{"compound": "monoclinic hafnia", "system": "Cu interstitial adjacent to a Zr substitutional on Hf, charge +2, spin 1/2, about C1 symmetry", "method": "HSE06", "total spin population on the Cu atoms [electrons]": 0.64, "total spin population on the Hf atoms [electrons]": -0.01, "total spin population on the O atoms [electrons]": 0.37, "total spin population on the Zr atoms [electrons]": 0.00}